We ran rVV10 on a sheet of HRhS2 [Pmn21] (1 layer) (remark: doubtful) and found that its electron effective mass is 0.17 m_e.